DFT results

When rhombohedral Li2TaNbS6 (R3, rhombohedral) is calculated with SevenNet-0 (machine-learned potential), the min. optical phonon freq. at Γ (imag. as negative) is 64.98 cm⁻¹.
When monoclinic CrF2 (P2_1/c, monoclinic) is calculated with PBE+D3(BJ), the min. optical phonon freq. at Γ (imag. as negative) is 54.40 cm⁻¹.
We ran PET-OMAD-S+D3(BJ) (machine-learned potential) on ZrSnS4 (P2/m) and found that its min. optical phonon freq. at Γ (imag. as negative) is 55.25 cm⁻¹.
We ran GGA-PBEsol on tetragonal Mg2Cd3S4Te (I-4m2, tetragonal) and found that its min. optical phonon freq. at Γ (imag. as negative) is 33.28 cm⁻¹.
When tetragonal K2CdHgCl6 (P4/mmm, tetragonal) is calculated with SevenNet-l3i5 (machine-learned potential), the min. optical phonon freq. at Γ (imag. as negative) is -39.99 cm⁻¹.
We ran PET-MAD-S 1.6 (machine-learned potential) on tetragonal CuAlGaSe4 (I-4, tetragonal) and found that its min. optical phonon freq. at Γ (imag. as negative) is 79.46 cm⁻¹.
We ran rev-vdW-DF2 on hexagonal BN (P-6m2, hexagonal) (+3% uniaxial deformation along [11-20], cell otherwise fixed) and found that its min. optical phonon freq. at Γ (imag. as negative) is 49.21 cm⁻¹.
When monoclinic Sn3GeSi8 (Cm, monoclinic) is calculated with PET-OMAD-S (machine-learned potential), the min. optical phonon freq. at Γ (imag. as negative) is 48.26 cm⁻¹.
When CuAlTe2 (P3m1) is calculated with PET-OMAD-S (machine-learned potential), the min. optical phonon freq. at Γ (imag. as negative) is 35.28 cm⁻¹.
When trigonal ordered Si0.5Ge0.5 (P3m1, trigonal) is calculated with GFN1-xTB (tight binding), the min. optical phonon freq. at Γ (imag. as negative) is 55.69 cm⁻¹.
We ran GGA-PBEsol on orthorhombic ordered Hf0.5Ti0.5Si (Pmmm, orthorhombic) and found that its min. optical phonon freq. at Γ (imag. as negative) is 76.06 cm⁻¹.
We ran GGA-PBEsol on tetragonal RbN2 (I4/mmm, tetragonal) (+1.5% (100) biaxial strain) and found that its min. optical phonon freq. at Γ (imag. as negative) is 164.2 cm⁻¹.
When orthorhombic ordered GaP0.5As0.5 (Pmn2_1, orthorhombic) is calculated with DFT-LDA, the min. optical phonon freq. at Γ (imag. as negative) is 74.41 cm⁻¹.
We ran SevenNet-l3i5 (machine-learned potential) on CsPbCl3 (R3m) (+1% biaxial strain in the (0001) plane) (remark: doubtful) and found that its min. optical phonon freq. at Γ (imag. as negative) is 10.02 cm⁻¹.
When rhombohedral GaBN2 (R3m, rhombohedral) (20 GPa) is calculated with GGA-PBEsol, the min. optical phonon freq. at Γ (imag. as negative) is 257.7 cm⁻¹.
We ran PET-OMat-S (machine-learned potential) on monoclinic ZrNbMo2N4 (P2/m, monoclinic) and found that its min. optical phonon freq. at Γ (imag. as negative) is -182.6 cm⁻¹.
When rhombohedral ordered Cd0.5Zn0.5Te (R3m, rhombohedral) (1 GPa) is calculated with PET-OMat-S (machine-learned potential), the min. optical phonon freq. at Γ (imag. as negative) is 30.48 cm⁻¹.
We ran SevenNet-0 (machine-learned potential) on InYAl2N4 (P-42m) and found that its min. optical phonon freq. at Γ (imag. as negative) is 134.8 cm⁻¹.
We ran GGA-PBEsol on CdZnF4 (Cmmm) (at 6 GPa) and found that its min. optical phonon freq. at Γ (imag. as negative) is -69.30 cm⁻¹.
When rhombohedral ordered GeS0.5Se0.5 (R-3m, rhombohedral) is calculated with rev-vdW-DF2, the min. optical phonon freq. at Γ (imag. as negative) is -107.6 cm⁻¹.
When trigonal InScO3 (P3m1, trigonal) is calculated with MACE-MPA-0+D3(BJ) (machine-learned potential), the min. optical phonon freq. at Γ (imag. as negative) is 65.31 cm⁻¹.
When a sheet of InBiPBr is calculated with MACE-MPA-0 (machine-learned potential), the min. optical phonon freq. at Γ (imag. as negative) is 47.91 cm⁻¹.
When CuAu-type In0.5Ga0.5As (+3% uniaxial deformation along [110], cell otherwise fixed) is calculated with PET-OMat-S (machine-learned potential), the min. optical phonon freq. at Γ (imag. as negative) is 58.59 cm⁻¹.
When CdHgSSe (R3m) (-0.5% uniaxial strain along [0001]) is calculated with MACE-MPA-0 (machine-learned potential), the min. optical phonon freq. at Γ (imag. as negative) is 25.91 cm⁻¹.
When tetragonal Ge2InTaO6 (P4/mmm, tetragonal) is calculated with r2SCAN+rVV10, the min. optical phonon freq. at Γ (imag. as negative) is -312.6 cm⁻¹.
When rhombohedral Ba2HgB2O6 (R-3m, rhombohedral) is calculated with MACE-MPA-0 (machine-learned potential), the min. optical phonon freq. at Γ (imag. as negative) is 55.15 cm⁻¹.
We ran SevenNet-l3i5 (machine-learned potential) on SrCdZnAs2 (P3m1) (+2% biaxial strain in the (0001) plane) and found that its min. optical phonon freq. at Γ (imag. as negative) is 58.74 cm⁻¹.
When wurtzite SiC (uniaxial strain ∥ [0001]: -0.5%) is calculated with DFT-LDA, the min. optical phonon freq. at Γ (imag. as negative) is 264.3 cm⁻¹.
We ran GGA-PBE on anatase TiO2 and found that its min. optical phonon freq. at Γ (imag. as negative) is 118.2 cm⁻¹, its average ε_∞ is 6.715, its polarization-averaged long-wavelength refractive index is 2.591 and its refractive index difference n_e − n_o is -0.107. As measured, it has an electronic permittivity of 6.25 (anatase, at 600 nm), a refractive index of 2.554 (anatase, at 589 nm) and a size of the birefringence of 0.0732 (anatase, at 589 nm, 298 K).
We ran PET-OMAD-S (machine-learned potential) on PtCu3Sn4 (P2/m) and found that its min. optical phonon freq. at Γ (imag. as negative) is 49.25 cm⁻¹.
When monoclinic FeCr2S2Se2 (C2/m, monoclinic) is calculated with MACE-MPA-0 (machine-learned potential), the min. optical phonon freq. at Γ (imag. as negative) is 77.21 cm⁻¹.
When trigonal PtOS (P3m1, trigonal) is calculated with rev-vdW-DF2, the min. optical phonon freq. at Γ (imag. as negative) is 352.9 cm⁻¹.